Computed values

Within PBEsol on HSE06 geometries, W replacing Hf neighboring Mg replacing Hf in monoclinic hafnium(IV) oxide (charge -2, spin 1, about C1 symmetry, nucleus: Hf with 7 O at 2.06 to 2.25 Å, 3.41 Å from the atom with the most spin) (remark: hardly checked against measurements for such a metal; the isotropic part lacks core polarization) is found to have a ¹⁷⁷Hf isotropic hyperfine parameter a_iso of 10.2 MHz and a ¹⁷⁷Hf dipolar HFC A_dip (A∥ = A_iso + 2A_dip) of -0.28 MHz.